Co4Si3Ge (Cm, No. 8) by DFT-HSE06 (remark: doubtful: it includes the strain energy of another functional's geometry) => mixing energy relative to CoGe and CoSi in the C2/m structure 9.344 meV/atom